Task: estimate the mBEEF result for the orthorhombic Mo3W2Nb (010) surface (Cmmm) (9.5 Å thick film).
Answer: DOS near EF (about ±0.2 eV) 1.425 states/eV per atom

Q: What does DFT-PBEsol give for the hexagonal GaRhLa (10-10) surface (P-62m) (6.1 Å thick film)?
A: The DOS near EF (about ±0.2 eV) is 0.664 states/eV per atom.